Compound & Space group & Case & Theory & Remark & ²⁹Si Fermi contact term [MHz] & Anisotropic ²⁹Si hyperfine constant b (A∥ = a + 2b) [MHz] \\
\hline
diamond cubic Si & Fd-3m & interstitial Sc, charge +2, spin 1/2, about C3v symmetry, nucleus: Si with 4 Si at 2.36 Å, 4.53 Å from the atom with the most spin, mean of 3 alike & DD-PBE0 on HSE06 geometries & the isotropic part lacks core polarization & -21.1 & -0.42 \\
4H-silicon carbide & - & Si-site W (WSi), 4H polytype, charge +1, spin 1/2, on the quasi-cubic site of Si, about Cs symmetry, nucleus: Si with 4 C at 1.88 to 1.89 Å, 3.18 Å from the atom with the most spin & r2SCAN on HSE06 geometries & the isotropic part lacks core polarization & -66.0 & -4.31 \\